At the DFT (PBEsol) level, the neutral point defect P_Mo in trigonal MoVP2 (#164) (36-atom cell) shows an electronic density of states near the Fermi level (within about 0.4 eV) of 0.484 states/eV per atom.